the transition state of the gas-phase protolysis MoOCl3 + (CH3)3CNH2 → MoO((CH3)3CNH)Cl2 + HCl (doublet path) was studied in ωB97X-D3(BJ), where its length of the forming H–Cl bond equals 1.36 Å and its Mayer bond index for the forming H-Cl bond equals 0.79.